crystal; symmetry; case; functional; result
YGaSe3; P3m1; sheet, 2 layers; PBE+D3(BJ); energy of cleavage 0.52 J/m^2
Be3LaYAs4 (beryllium lanthanum yttrium arsenide); #187; -; DFT-PBEsol; atomic volume 22.4 Å³ per atom